Simulation summary

PET-OMAD-S (machine-learned potential) run on (11-20)-oriented GeSiCSn surface (space group R3m), 3.7 Å slab finished: surface energy σ = 1.01 J/m²
DFT-r2SCAN run on Ni3Te2 (space group P21/m), (010) surface, 5.7 Å film (remark: doubtful: it includes the strain energy of another functional's geometry) finished: surface energy σ = 0.78 J/m²
DFT-PBE run on (010)-oriented TiGeO4 surface (space group Cmmm), 12.9 Å slab (remark: doubtful: it includes the strain energy of another functional's geometry) finished: surface energy σ = 0.71 J/m²
DFT-PBEsol run on (11-20)-oriented In3Ga2P3As2 surface (space group R3m), 6.1 Å slab finished: surface energy σ = 0.68 J/m²
SevenNet-0 (machine-learned potential) run on (11-20)-oriented B2NP surface (space group R3m), 5.8 Å slab finished: surface energy σ = -0.15 J/m²
DFT-PBEsol run on (11-20)-oriented ordered Hg0.5Zn0.5S surface (space group P3m1), 5.9 Å slab finished: surface energy σ = 0.29 J/m²
rev-vdW-DF2 run on (10-10)-oriented wurtzite AlAs surface (space group P63mc), 13.9 Å slab (remark: doubtful: it includes the strain energy of another functional's geometry) finished: surface energy σ = 0.80 J/m²
TPSS run on (110)-oriented AlScGaN3 surface (space group I4mm), 8.6 Å slab (remark: doubtful: it includes the strain energy of another functional's geometry) finished: surface energy σ = 0.92 J/m²